CdS2Sn (P-6m2), in the SnHgS2 lattice by rev-vdW-DF2 => ⟨d_NN⟩ 2.555 Å, average nearest-neighbor distance at the 3-coordinate Cd site 2.415 Å
LiNbO3 (P4mm), +2.25% [001]/[110] shear strain by DFT-PBEsol => ⟨d_NN⟩ 1.920 Å, distance from oxygen to the closest atom in its first coordination shell 1.792 Å, largest O–ligand distance in the first coordination shell 2.098 Å
CN3Nb2Ti2 (I4/mmm), +3.6% [110]/[001] shear strain by DFT (LDA) => ⟨d_NN⟩ 2.132 Å, distance from niobium to the closest atom in its first coordination shell 2.144 Å, largest Nb–ligand distance in the first coordination shell 2.152 Å
GaHgSe2 (I222), in the InGaSe2 lattice by DFT-PBE => ⟨d_NN⟩ 2.695 Å, average distance from the Hg site to its first coordination shell 3.198 Å
WSSe (Cm), +1.6% biaxial strain in the (100) plane, other dimensions held by PBE+D3(BJ) => ⟨d_NN⟩ 2.460 Å, distance from sulfur to the closest atom in its first coordination shell 2.410 Å, largest S–ligand distance in the first coordination shell 2.431 Å
B2Co3Sc (P6/mmm), +1.5% biaxial (11-20) strain at constant perpendicular cell length by DFT-PBE => ⟨d_NN⟩ 2.196 Å, distance from cobalt to the closest atom in its first coordination shell 2.067 Å, largest Co–ligand distance in the first coordination shell 2.074 Å
SSeSn (P-3m1), in the MoSeS lattice by PBE+D3(BJ) => ⟨d_NN⟩ 2.661 Å, average nearest-neighbor distance at the 6-coordinate Sn site 2.678 Å
GeZr2O6 (C222), on the lattice of GeTi2O6 by DFT-PBE => ⟨d_NN⟩ 1.796 Å, average nearest-neighbor distance at the 4-coordinate Zr site 1.910 Å
CuFeNi4S8 (F-43m), in the CuCr4FeS8 lattice by DFT-PBEsol => ⟨d_NN⟩ 2.284 Å, average nearest-neighbor distance at the 6-coordinate Ni site 2.324 Å
KLiSe2 (P6_3/mmc), in the KLiS2 lattice by DFT-PBEsol => ⟨d_NN⟩ 2.715 Å, average distance from the Se site to its first coordination shell 2.454 Å
AuGaSTe (R3m), on the lattice of AuInSTe by DFT-PBE => ⟨d_NN⟩ 2.469 Å
scheelite CaO4W, -3% biaxial (001) strain at constant perpendicular cell length by DFT-PBE => ⟨d_NN⟩ 1.894 Å, distance from oxygen to the closest atom in its first coordination shell 1.793 Å, largest O–ligand distance in the first coordination shell 1.793 Å
CuLiS2 (Pnnm), in the LiAgS2 lattice by DFT-PBEsol => ⟨d_NN⟩ 2.349 Å, average nearest-neighbor distance at the 4-coordinate Cu site 2.260 Å
Heusler Au2InLu, +3% biaxial (001) strain at constant perpendicular cell length by DFT-r2SCAN => ⟨d_NN⟩ 3.035 Å, distance from gold to the closest atom in its first coordination shell 3.035 Å, largest Au–ligand distance in the first coordination shell 3.035 Å
Au3CuSn4 (P-3m1), uniaxial strain ∥ [1-100]: +2.4%, transverse dimensions constant by DFT-PBEsol => ⟨d_NN⟩ 2.733 Å, distance from copper to the closest atom in its first coordination shell 2.589 Å, largest Cu–ligand distance in the first coordination shell 2.782 Å
Ag4AlCu3 (Pmm2), +3% biaxial (100) strain at constant perpendicular cell length by DFT-r2SCAN => ⟨d_NN⟩ 2.688 Å, distance from silver to the closest atom in its first coordination shell 2.720 Å, largest Ag–ligand distance in the first coordination shell 2.933 Å